binary-encounter-Bethe (BEB) theory on Hartree-Fock orbitals with an ωB97M-V threshold predicts that gaseous Ir(C5Me5)(C2H4)2 (name: bis(ethylene)(pentamethylcyclopentadienyl)iridium) (remark: not checked against measurements; Hartree-Fock's electronic state may differ from DFT's) has a maximum total EI cross section of 40.3 Å² and an incident electron energy at maximum ionization cross section of 74 eV.

binary-encounter-Bethe (BEB) theory on Hartree-Fock orbitals with an ωB97M-V threshold predicts that gaseous SrMe2 (name: dimethylstrontium) (remark: not checked against measurements) has a maximum total EI cross section of 12.3 Å² and an incident electron energy at maximum ionization cross section of 56 eV.

binary-encounter-Bethe (BEB) theory on Hartree-Fock orbitals with an ωB97M-V threshold predicts that gaseous Rh(OH)3 (name: trihydroxorhodium) (remark: not checked against measurements; Hartree-Fock's electronic state may differ from DFT's) has a maximum total EI cross section of 9.86 Å² and an incident electron energy at maximum ionization cross section of 96 eV.

binary-encounter-Bethe (BEB) theory on Hartree-Fock orbitals with an ωB97M-V threshold gives gaseous SiMe(SH) (name: methyl(sulfanyl)silicon) (remark: not checked against measurements) a maximum total EI cross section of 10.7 Å² and an incident electron energy at maximum ionization cross section of 61 eV.

binary-encounter-Bethe (BEB) theory on Hartree-Fock orbitals with an ωB97M-V threshold gives gaseous SiMe(NH2) (name: amido(methyl)silicon) (remark: not checked against measurements) a maximum total EI cross section of 9.17 Å² and an incident electron energy at maximum ionization cross section of 66 eV.

binary-encounter-Bethe (BEB) theory on Hartree-Fock orbitals with an ωB97M-V threshold predicts that gaseous HNCO (name: isocyanic acid) has a maximum total EI cross section of 4.54 Å².

binary-encounter-Bethe (BEB) theory on Hartree-Fock orbitals with an ωB97M-V threshold gives gaseous Ni(NMe2)2 (name: bis(dimethylamido)nickel) (remark: not checked against measurements; its ionization threshold is unsure; Hartree-Fock's electronic state may differ from DFT's; a ground state's spin is unsure) a maximum total EI cross section of 18.4 Å² and an incident electron energy at maximum ionization cross section of 80 eV.

binary-encounter-Bethe (BEB) theory on Hartree-Fock orbitals with an ωB97M-V threshold predicts that gaseous ZnMe(SH) (name: methyl(sulfanyl)zinc) (remark: not checked against measurements) has a maximum total EI cross section of 9.88 Å² and an incident electron energy at maximum ionization cross section of 70 eV.

binary-encounter-Bethe (BEB) theory on Hartree-Fock orbitals with an ωB97M-V threshold predicts that gaseous MoMeCl2 (name: dichloro(methyl)molybdenum) (remark: not checked against measurements; Hartree-Fock's electronic state may differ from DFT's) has a maximum total EI cross section of 13.5 Å² and an incident electron energy at maximum ionization cross section of 72 eV.

binary-encounter-Bethe (BEB) theory on Hartree-Fock orbitals with an ωB97M-V threshold predicts that gaseous SiMe3(iPr) (name: isopropyltrimethylsilane) (remark: not checked against measurements) has a maximum total EI cross section of 20.1 Å² and an incident electron energy at maximum ionization cross section of 72 eV.

binary-encounter-Bethe (BEB) theory on Hartree-Fock orbitals with an ωB97M-V threshold gives gaseous SiMe2F(NHSiMe3) (name: fluorodimethyl(trimethylsilylamino)silane) (remark: not checked against measurements) a maximum total EI cross section of 22.8 Å² and an incident electron energy at maximum ionization cross section of 76 eV.

binary-encounter-Bethe (BEB) theory on Hartree-Fock orbitals with an ωB97M-V threshold predicts that gaseous Co(MeCp) (name: (methylcyclopentadienyl)cobalt) (remark: not checked against measurements; Hartree-Fock's electronic state may differ from DFT's) has a maximum total EI cross section of 17.1 Å² and an incident electron energy at maximum ionization cross section of 80 eV.

binary-encounter-Bethe (BEB) theory on Hartree-Fock orbitals with an ωB97M-V threshold predicts that gaseous TeEtCl (name: chloro(ethyl)tellurium) (remark: not checked against measurements) has a maximum total EI cross section of 13.7 Å² and an incident electron energy at maximum ionization cross section of 64 eV.

binary-encounter-Bethe (BEB) theory on Hartree-Fock orbitals with an ωB97M-V threshold predicts that gaseous MnI(CO)3 (name: tricarbonyliodomanganese) (remark: not checked against measurements; its ionization threshold is unsure; Hartree-Fock's electronic state may differ from DFT's; a ground state's spin is unsure) has a maximum total EI cross section of 15.3 Å² and an incident electron energy at maximum ionization cross section of 82 eV.

binary-encounter-Bethe (BEB) theory on Hartree-Fock orbitals with an ωB97M-V threshold predicts that gaseous InHCl2 (name: dichlorohydridoindium) (remark: not checked against measurements) has a maximum total EI cross section of 10.2 Å² and an incident electron energy at maximum ionization cross section of 72 eV.

binary-encounter-Bethe (BEB) theory on Hartree-Fock orbitals with an ωB97M-V threshold gives gaseous TeHBr (name: bromohydridotellurium) (remark: not checked against measurements) a maximum total EI cross section of 9.66 Å² and an incident electron energy at maximum ionization cross section of 56 eV.

binary-encounter-Bethe (BEB) theory on Hartree-Fock orbitals with an ωB97M-V threshold predicts that gaseous MoCl3(OMe) (name: trichloro(methoxo)molybdenum) (remark: not checked against measurements; Hartree-Fock's electronic state may differ from DFT's) has a maximum total EI cross section of 16.8 Å² and an incident electron energy at maximum ionization cross section of 78 eV.

binary-encounter-Bethe (BEB) theory on Hartree-Fock orbitals with an ωB97M-V threshold predicts that gaseous Hf(NH3) (name: amminehafnium) (remark: not checked against measurements; Hartree-Fock's electronic state may differ from DFT's) has a maximum total EI cross section of 12.3 Å² and an incident electron energy at maximum ionization cross section of 40 eV.

binary-encounter-Bethe (BEB) theory on Hartree-Fock orbitals with an ωB97M-V threshold predicts that gaseous Pd(acac) (name: (acetylacetonato)palladium) (remark: not checked against measurements; its ionization threshold is unsure; Hartree-Fock's electronic state may differ from DFT's) has a maximum total EI cross section of 19.6 Å² and an incident electron energy at maximum ionization cross section of 84 eV.

binary-encounter-Bethe (BEB) theory on Hartree-Fock orbitals with an ωB97M-V threshold gives gaseous SiCl(OMe)3 (name: chlorotrimethoxysilane) (remark: not checked against measurements) a maximum total EI cross section of 17.8 Å² and an incident electron energy at maximum ionization cross section of 84 eV.

binary-encounter-Bethe (BEB) theory on Hartree-Fock orbitals with an ωB97M-V threshold predicts that gaseous InCl2(dmae) (name: dichloro(2-dimethylaminoethoxo)indium) (remark: not checked against measurements) has a maximum total EI cross section of 22.5 Å² and an incident electron energy at maximum ionization cross section of 80 eV.

binary-encounter-Bethe (BEB) theory on Hartree-Fock orbitals with an ωB97M-V threshold gives gaseous VCl3I (name: trichloroiodovanadium) (remark: not checked against measurements; its ionization threshold is unsure; Hartree-Fock's electronic state may differ from DFT's) a maximum total EI cross section of 16.4 Å² and an incident electron energy at maximum ionization cross section of 68 eV.

binary-encounter-Bethe (BEB) theory on Hartree-Fock orbitals with an ωB97M-V threshold predicts that gaseous AlS (name: aluminium monosulfide) (remark: not checked against measurements) has a maximum total EI cross section of 8.30 Å² and an incident electron energy at maximum ionization cross section of 49 eV.

binary-encounter-Bethe (BEB) theory on Hartree-Fock orbitals with an ωB97M-V threshold predicts that gaseous In(SiH3)2 (name: bis(silyl)indium) (remark: not checked against measurements) has a maximum total EI cross section of 13.7 Å² and an incident electron energy at maximum ionization cross section of 59 eV.